Simulation summary

At the r2SCAN level, a (001)-oriented Ni₂Co₃Fe₂ surface (No. 12) (Co termination above Ni) shows a surface energy of 2.54 J m-2.